DFT results

Ca2Ni3CuAs4 (P-4m2) by r2SCAN -> unscreened plasma energy of free electrons 4.07 eV, least unscreened plasma energy over polarisations 3.28 eV, lowest plasmon 16.31 eV, plasmonic quality −ε1/ε2 at 633 nm 0.68, sunlight absorbed by an opaque piece 43 %, daylight through a 10 nm film 56 %